According to MACE-MPA-0+D3(BJ) (machine-learned potential), ordered Sb<sub>2</sub>Se<sub>1.5</sub>Te<sub>1.5</sub> in C2/m, no. 12 (external pressure of 3 GPa) has a volume per atom of 27.3 Å^3/atom.
According to PET-OMat-S (machine-learned potential), Ba<sub>2</sub>ZrSnO<sub>6</sub> in Fm-3m, no. 225 has a volume per atom of 14.9 Å^3/atom.
At the DFT (LDA) level, AuSbBr4 in P2/m (at 1 GPa) shows a volume per atom of 27.9 Å^3/atom.
At the DFT-PBEsol level, Fe2PI in R-3m shows a volume per atom of 15.4 Å^3/atom.